Computed values

compound & system & theory & remark & A_iso(17O) of the atom with the highest spin population, q = +1 [MHz] \\
\hline
interstitial O near the interface of amorphous SiO2 on amorphous InGaZnO4 & 1.8 Å into the amorphous SiO2 from interface 1, bonded to 2 Si at charge +2, bonded to 2 Si at charge -2 & HSE06 & one site in one model; the defect moves or rebonds away from this site; this method missed its lab check & -51.5 \\